Computed values

Crystal & System & Method & Remark & Magnitude of the ⁷¹Ga quadrupole coupling constant C_Q, averaged over 26 sites where the metal is Ga [MHz] & Lowest absolute value of e²qQ/h (C_Q) for ⁷¹Ga among 26 such sites occupied by gallium [MHz] & Largest absolute ⁷¹Ga NQCC (C_Q) across 26 sites where that atom is Ga [MHz] & ⁷¹Ga NMR C_Q magnitude spread (1σ, 26 sites where that atom is Ga) [MHz] & Average absolute C_Q of ⁷¹Ga, 18 sites with 4 O neighbours [MHz] \\
\hline
a-InGaZnO$_{4}$ & metal atom (of those within 4 Å) whose 1s level changes most at interstitial H (charge +1) & r²SCAN & such values missed their lab check; a learned potential made the glass; some sites include a lasting rearrangement of the glass & 17.2 & 9.2 & 30.4 & 5.2 & 17.3 \\